First-principles data

wurtzite AlN with Ca on 8.33% of the cation sites and Ti on 8.33% of the cation sites, (0001) film at +1% biaxial strain, one quasi-random Al40Ca4Ti4N48 cell by r²SCAN+rVV10 (remark: not checked against measurements) -> longitudinal sound speed along c at open circuit 9.71 km/s